[DFT (PBEsol)] Mn2CoPt (Cmmm, #65), lattice fixed to that of Mn2CoNi: ⟨dNN⟩ = 2.423 Å, mean bond length between the Pt site and its 12 nearest neighbours = 2.440 Å
[r2SCAN meta-GGA] Ru2AgCu3 (Amm2), +3% uniaxial strain along [001], other dimensions held: ⟨dNN⟩ = 2.505 Å, shortest Cu–neighbor distance in the first coordination shell = 2.505 Å, longest Cu bond length in the first coordination shell = 3.008 Å
[DFT (PBEsol)] BaRhCoSnSi (Imm2, #44), lattice fixed to that of SrRhCoSnSi: ⟨dNN⟩ = 2.536 Å, mean bond length between the Ba site and its 22 nearest neighbours = 3.573 Å
[rev-vdW-DF2] V2WS4Te2 (P3m1, #156), lattice fixed to that of Ta2WS4Te2: ⟨dNN⟩ = 2.521 Å, mean bond length between the V site and its 6 nearest neighbours = 2.421 Å
[DFT (PBEsol)] Al2ZnSnN4 (Pm), on the lattice of Sc2ZnSnN4: ⟨dNN⟩ = 1.993 Å, mean bond length between the Al site and its 4 nearest neighbours = 2.038 Å
[DFT (PBEsol)] Ce3ZnN (P4/mmm, #123), lattice fixed to that of La3ZnN: ⟨dNN⟩ = 2.551 Å, average distance from the Ce site to its first coordination shell = 2.545 Å
[r2SCAN meta-GGA] Ca2NbO3 (Immm, #71), lattice fixed to that of Ca2VO3: ⟨dNN⟩ = 2.284 Å, mean bond length between the Nb site and its 6 nearest neighbours = 2.281 Å
[r2SCAN meta-GGA] Cu2Ni3Sn2 (C2/m, #12), (001) biaxial strain, ε∥ = +1.5%, ε⊥ = 0: ⟨dNN⟩ = 2.453 Å, shortest Sn–neighbor distance in the first coordination shell = 2.524 Å, longest Sn bond length in the first coordination shell = 2.610 Å
[r2SCAN meta-GGA] CaP2GeO6 (R-3, #148), lattice fixed to that of CaB2GeO6: ⟨dNN⟩ = 1.693 Å, mean bond length between the P site and its 3 nearest neighbours = 1.564 Å
[DFT (PBEsol)] Co3Ge2S2 (R-3m, #166), +2.25% [0001]/[1-100] shear strain: ⟨dNN⟩ = 2.239 Å, shortest Co–neighbor distance in the first coordination shell = 2.121 Å, longest Co bond length in the first coordination shell = 2.134 Å
[DFT (PBEsol)] strontium cobalt tungstate (Fm-3m, #225), (001) biaxial strain, ε∥ = +1.6%, ε⊥ = 0: ⟨dNN⟩ = 2.113 Å, shortest Sr–neighbor distance in the first coordination shell = 2.803 Å, longest Sr bond length in the first coordination shell = 2.824 Å
[r²SCAN+D3(BJ)] TiMo3Se6Te2 (Imm2), +2.25% biaxial strain in the (010) plane, other dimensions held: ⟨dNN⟩ = 2.581 Å, shortest Ti–neighbor distance in the first coordination shell = 2.559 Å, longest Ti bond length in the first coordination shell = 2.615 Å
[DFT (PBEsol)] Rh2CoPtAl4 (R-3m, #166), (0001) biaxial strain, ε∥ = +2%, ε⊥ = 0: ⟨dNN⟩ = 2.517 Å, shortest Al–neighbor distance in the first coordination shell = 2.475 Å, longest Al bond length in the first coordination shell = 3.115 Å
[HSE06 hybrid DFT] alpha-niobium(IV) oxide, +2.4% [001]/[110] shear strain: ⟨dNN⟩ = 1.947 Å, shortest Nb–neighbor distance in the first coordination shell = 1.912 Å, longest Nb bond length in the first coordination shell = 2.180 Å
[r2SCAN meta-GGA] Ba2GaSe (Cmcm), +1.5% shear strain between [100] and [001]: ⟨dNN⟩ = 3.137 Å, shortest Ba–neighbor distance in the first coordination shell = 3.275 Å, longest Ba bond length in the first coordination shell = 3.531 Å
[HSE06+D3] C6H6BFO2 (P2_1/c, #14), (010) biaxial strain, ε∥ = +2%, ε⊥ = 0: ⟨dNN⟩ = 1.128 Å, shortest F–neighbor distance in the first coordination shell = 1.357 Å, longest F bond length in the first coordination shell = 1.357 Å